We ran ωB97M-V//ωB97X-D3(BJ) on gaseous Os(OH)4 (name: tetrahydroxoosmium) (remark: a ground state's spin is unsure) and found that its cation energy change on optimisation from the neutral molecule's geometry is -1.11 eV and its energy change of the anion on relaxation from the neutral geometry is -0.54 eV. We ran HSE06 on a N self-interstitial (N_i) in wurtzite AlN (q = +1, S = 1, approx. Cs point group) (remark: such values missed their lab check; not corrected for spin contamination; values under 150 MHz may be the supercell's) and found that its spin-spin contribution to the zero-field splitting D is 19031 MHz and its magnitude of the spin-spin contribution to the fine-structure parameter E is 7 MHz. When the gas-phase dissociative ionization e⁻ + Rh(MeCp)(cod) → Rh(MeCp) + cod⁺ + 2 e⁻ (cod: 1,5-cyclooctadiene) is calculated with PBE0-D3(BJ)//ωB97X-D3(BJ) (remark: not checked against measurements), the thermodynamic threshold energy at 0 K is 12.02 eV. We ran ωB97M-V//ωB97X-D3(BJ) on the gas-phase dissociation MoO2Cl(NEt2)⁻ → MoOCl(NEt2) + O⁻ (remark: not checked against measurements; a ground state's spin is unsure) and found that its fragmentation energy at 0 K is 6.59 eV. We ran rev-vdW-DF2 on HF* dissociation into F* and H* on O-covered Ru(0001) (9.8 O atoms nm⁻²) (simulation cell of 1.02 nm² in the surface plane) (remark: this method missed its lab check on clean surfaces' barriers; it binds differently on the clean surface) and found that its ΔΔE_TS (covered − clean, each vs. gas phase) is 0.35 eV. When gaseous Ni(CO)3(PH3) (name: tricarbonyl(phosphine)nickel) is calculated with binary-encounter-Bethe (BEB) theory on Hartree-Fock orbitals with an ωB97M-V threshold (remark: not checked against measurements; its ionization threshold is unsure; Hartree-Fock's electronic state may differ from DFT's), the kiz (Maxwellian, Te = 2 eV) is 3e-16 m³/s, the kiz (Maxwellian, Te = 3 eV) is 2.1e-15 m³/s, the kiz (Maxwellian, Te = 5 eV) is 1.3e-14 m³/s and the kiz (Maxwellian, Te = 10 eV) is 7.8e-14 m³/s. When the reaction CH3CC* → CH2CC* + H* on Al/Ni-terminated NiAl(110) is calculated with RPBE//rev-vdW-DF2, the activation energy from the adsorbed reactant is 1.53 eV. When the Al(111)/w-Al0.67Sc0.33N(0001)/Al(111) capacitor in short circuit (8 cation planes thick, ordered alloy with zigzag chains of the rarer cation, fcc Al strained to fit the film, abrupt single-domain model, with 1/3 H added for each outermost cation at its top interface, polarized away from the top interface) is calculated with LDA on r²SCAN+rVV10 geometries (remark: the same calculation in HSE06 missed its lab check; an electrode reconstructed), the conduction-band offset from the electrode Fermi level (P away from the interface) is 0.74 eV, the n-type SBH (polarization into the interface) is 0.85 eV, the Φp (P pointing away from the interface) is 2.09 eV and the hole injection barrier at the electrode to which the polarization points is 1.97 eV. When a Zn atom (bonded to 4 O at 1.96 to 2.12 Å) in amorphous In-Zn oxide (In:Zn = 1:5) (defect-free, quenched sample 1) is calculated with r²SCAN with semicore states (remark: such values missed their lab check; a learned potential made the glass), the ⁶⁷Zn quadrupolar coupling constant C_Q is -15.9 MHz. When a free-standing (110) film of 4 cation layers cut from polar orthorhombic (Pca21) HfO2 (polar axis c, bare) is calculated with r²SCAN+rVV10 (remark: the same calculation in HSE06 missed its lab check; the k-mesh can miss a band edge), the mean bulk-based ionization potential (IP) of the top and bottom surfaces is 6.25 eV. When the reaction Al(CH3CH(CH2)CH3)2(hfac)* → Al(CH3CH(CH2)CH3)2* + hfac* on Al-terminated θ-CuAl2(001) (hfac: hexafluoroacetylacetonate) is calculated with rev-vdW-DF2 (remark: this method puts whole depositions too far uphill; the surface itself rearranges), the ΔE_rxn (species adsorbed separately) is 0.18 eV. When CHCHCH* → CHCHC* + H* on the Al-terminated RuAl(100) surface is calculated with harmonic transition-state theory on rev-vdW-DF2 (remark: this method missed its lab check on barriers), the log10 k_fwd (s⁻¹) at 200 °C is -2.1, the log10 k_fwd (s⁻¹) at 300 °C is 0.6, the log10 k_fwd (s⁻¹) at 400 °C is 2.4 and the log10 of the site-normalized backward rate constant in s⁻¹ at unit coverages, 300 °C is 6.6. We ran r²SCAN-D4//ωB97X-D3(BJ) on the gas-phase protolysis RhCl3 + HCOOH → Rh(HCOO)Cl2 + HCl (remark: the same calculation in ωB97M-V missed its lab check on activation energies; a ground state's spin is unsure) and found that its enthalpy of the singlet transition state relative to the separated reactants at 298 K is -31.7 kJ mol⁻¹. We ran r²SCAN + harmonic transition-state theory on an unsaturated bond on a Si atom bonded to three other Si atoms, close to the interface of Al2O3 on Si(001) (0.9 Å into the Si from interface 1, the upper (001) face of Si against Al2O3, total charge 0, reaction: Si-H → H in one of that atom's back bonds) (remark: one path at one site in one model; only H's modes are counted; no tunnelling; the same calculation in HSE06 missed its lab check) and found that its forward kinetic isotope effect, kH/kD, at 125 °C is 1.6, its forward kinetic isotope effect, kH/kD, at 400 °C is 1.5, its kr,H/kr,D at 125 °C is 1.6 and its kr,H/kr,D at 400 °C is 1.4. We ran B2GP-PLYP-D3(BJ)//ωB97X-D3(BJ) on the fragmentation of an isolated W(CO)5(NH3) molecule into W(CO)4(NH3)⁻ and CO upon electron attachment (remark: not checked against measurements) and found that its thermodynamic threshold energy at 0 K is 0.65 eV. When an O atom (bonded to 3 Ga at 1.84 to 1.90 Å) in amorphous Ga2O3 (quenched structure 2, no defects) is calculated with r²SCAN with semicore states (remark: such values missed their lab check; a learned potential made the glass), the ¹⁷O quadrupole coupling constant (C_Q) is 4.27 MHz. We ran harmonic transition-state theory on optB88-vdW//rev-vdW-DF2 on the reaction W(CH3)Br* → W(CH3)* + Br* on W(110) (remark: the same calculation in rev-vdW-DF2 missed its lab check on barriers) and found that its log10 k_fwd (s⁻¹) at 200 °C is 7.3, its log10 k_fwd (s⁻¹) at 300 °C is 8.2, its log10 k_fwd (s⁻¹) at 400 °C is 8.9 and its log10 of the site-normalized backward rate constant in s⁻¹ at unit coverages, 300 °C is 9.6. When a Ga atom (with a share of the trapped electrons; neighbours O at 1.85, 1.87 and 1.90 Å; nearest metal In at 2.65 Å; 1.79 Å from the defect) at an O vacancy (charge 0; the missing O was bonded to 3 In and 1 Ga; nearest metals In at 1.7 Å, Ga at 1.8 Å, In at 2.4 Å, In at 2.6 Å and Zn at 3.3 Å) in amorphous InGaZnO4 of low density (5.53 g/cm³) is calculated with r2SCAN (remark: a learned potential made the glass), the change in atomic-sphere s occupancy Δns (same atom, with the defect minus without) is 0.08. When gaseous IrI4⁺ (singlet, cation of: iridium tetraiodide) is calculated with ωB97X-D3(BJ), the q_Hirshfeld(Ir) is 0.15 e and the net charge on each I atom from Hirshfeld population analysis is 0.21 e. We ran RPBE on an isolated W atom on TiN(111) capped with a complete layer of O on the lattice sites of the next N layer (non-reacted adsorption configuration) (remark: the same calculation in r2SCAN+rVV10 missed its lab check; an idealized termination) and found that its energy required to remove the adatom from the surface to vacuum as a free atom is 3.53 eV. When an In atom (neighbours O at 2.05, 2.15, 2.16, 2.17, 2.31 and 2.42 Å; nearest metal Zn at 3.13 Å; 4.06 Å from the defect) at an O vacancy (charge +1; the missing O was bonded to 3 Ga; nearest metals Ga at 1.8 Å, Ga at 1.8 Å, Ga at 2.4 Å, Ga at 3.3 Å and Zn at 3.4 Å) in amorphous In-Ga-Zn-O (In:Ga:Zn = 1:2:1) is calculated with r2SCAN (remark: a learned potential made the glass; this form is never the stable one in HSE06), the site-projected s spin magnetisation (PAW sphere) is 0.001 electrons, the p-orbital spin population in the atom's PAW sphere is 0.000 electrons and the net spin of d character in the atom's projector augmented-wave sphere is 0.001 electrons. When As substituting for Au at an intrinsic stacking fault (ISF) on (111) in Au (space group Fm-3m) is calculated with RPBE on rescaled r²SCAN geometries (VASP) (remark: not checked against measurements), the E_seg at the site nearest the fault plane, negative for binding is -0.057 eV. We ran r²SCAN+rVV10 on the reaction F* + MoCl5 → Cl* + MoFCl4 on a-Si3N4 with 4.3 F/nm² and 4.3 NH/nm² (lateral cell area: 1.16 nm²) (remark: one patch of a glass that a learned potential made; the slab has a lower form) and found that its Mo–F separation at the saddle point for the bond that forms is 2.04 Å, its Cl–Si separation at the saddle point for the bond that forms is 2.37 Å, its dTS(F–Si) of the bond cleaved in the reaction is 2.11 Å and its lower bound on the imaginary frequency along the reaction coordinate at the transition state is 135 1/cm. We ran RPBE on rescaled r²SCAN geometries on F_i migration in Al2Au (space group Fm-3m) (remark: not checked against measurements; the barrier differs much at the rougher settings that chose the path; in at least one functional the barrier is too small to resolve) and found that its migration barrier for 3D diffusion without ZPE correction is 0.08 eV and its migration energy Em for three-dimensional diffusion including r2SCAN ZPE is 0.06 eV.